monoclinic RhSc2Ge [P21/m]
functional: DFT-r2SCAN
average Bader volume per Sc atom: 11.3 Å³
average Bader volume per Rh atom: 25.5 Å³
average Bader volume per Ge atom: 24.8 Å³

rhombohedral ZnCu8Sc3 [R3m]
functional: DFT-r2SCAN
reflectivity at 450 nm: 51 %
reflectivity at 550 nm: 59 %
reflectivity at 633 nm: 58 %
reflectivity at 650 nm: 58 %